Calculated properties

Ag4CdTb (space group F-43m, cubic), (110) surface | r²SCAN | surface formation energy: 1.1 J/m^2
double perovskite BiCl6Cs2Cu, (100) surface | r²SCAN+rVV10 | surface formation energy: 0.3 J/m^2
MoGa2 (space group P6222), (20-21) surface | r²SCAN (remark: perhaps lowered by a distortion) | surface formation energy: 1.4 J/m^2
Al3N5Sr3 (space group P-1, triclinic), (10-1) surface | r²SCAN+rVV10 | surface formation energy: 1.1 J/m^2